Calculated properties

ordered Mg₃As₀.₅P₁.₅ [R-3m] / DFT-PBEsol (remark: doubtful: the cell and its end members may not have kept one structure) / enthalpy of mixing ΔH_mix from the Pn-3m end members Mg₃P₂ and Mg₃As₂ 0.719 meV atom⁻¹